O substitution for N at the (11-21) TB in WC-type TaN, solute replacing N at 1.5 Å from the GB plane, coverage of 1 atom per 0.66 nm²
functional: r2SCAN
remark: not checked against measurements
segregation energy from a substitutional site in bulk TaN (negative if bound): -0.60 eV